Computed values

A nanosheet of Janus SnSSe [P3m1] (3 monolayers) was studied in PBEsol+D3, where its cleavage energy equals 0.37 J/m^2.

The (110) surface of blue gold (AuIn2) (d_slab = 9.2 Å) was studied in LDA, where its E_vac − EF equals 4.32 eV.

Hf1 Na2 O4 Zn1 [C2/m] was studied in r2SCAN, where its minimum nearest-neighbour distance equals 2.091 Å.

Within LDA, a nanosheet of I1 O1 Y1 [P4/nmm] (1L) is found to have an ionisation energy of 6.41 eV.

Within HSE06@PBE, the (110) tetragonal AgGaS2 surface (d_slab = 6.0 Å) is found to have an EA of 3.95 eV.

The (110) surface of Zr3Si [P42/n] (7.7 Å film) was studied in PBEsol, where its N(E) within ~0.2 eV of EF equals 1.062 states/eV per atom.

Lithium on a lattice site (Li_Cu) in Cu [Fm-3m] (1 out of 27) was studied in PBE, where its N(E) within ~0.4 eV of EF equals 0.289 states/eV per atom.

The (100) surface of Cd2ZnS2Se [I-4m2] (4.1 Å film) was studied in LDA, where its ionisation energy equals 5.83 eV.